r²SCAN run on Ni2SbTe [P-6m2] finished: ρ = 8.60 g cm⁻³, energy relative to the most stable decomposition products = 42 meV per atom, cohesive energy of the solid = 3.73 eV atom⁻¹, N(EF) = 0.59 per eV per atom
r²SCAN+rVV10 run on CoNiMgCuSe4 [I-4, No. 82] finished: mean atomic volume = 21.5 Å³ per atom
r²SCAN+rVV10 run on ZnHgS2 [Pna2_1, No. 33], (210) facet finished: surface energy γ = 0.46 J m-2
r²SCAN run on HfWRu [I4/mmm] finished: ρ = 15.50 g cm⁻³, energy relative to the most stable decomposition products = 185 meV per atom, cohesive energy of the solid = 7.27 eV atom⁻¹, N(EF) = 0.31 per eV per atom